Computed values

r2SCAN+rVV10 with HSE06 band edges predicts that rhombohedral RbSmO$_2$ (0001)/trigonal SnS$_2$ (0001) (remark: 4f levels left out) has an E$_v$(film) - E$_v$(substrate) of 1.21 eV and an E$_c$(film) - E$_c$(substrate) of 3.81 eV.
r2SCAN+rVV10 with HSE06 band edges gives SiC (110) (F-43m)/rhombohedral Sb$_2$Te$_2$Se (0001) an E$_v$(film) - E$_v$(substrate) of -0.977 eV and an E$_c$(film) - E$_c$(substrate) of 1.04 eV.
r2SCAN+rVV10 with HSE06 band edges predicts that tetragonal ZnIn$_2$Se$_4$ (100)/SiO$_2$ (001) (P4$_1$2$_1$2) has an E$_v$(film) - E$_v$(substrate) of 2.38 eV and an E$_c$(film) - E$_c$(substrate) of -3.36 eV.
r2SCAN+rVV10 with HSE06 band edges predicts that InSe (0001) (P6$_3$/mmc)/tetragonal PbBrF (001) has an E$_v$(film) - E$_v$(substrate) of 1.90 eV and an E$_c$(film) - E$_c$(substrate) of -0.241 eV.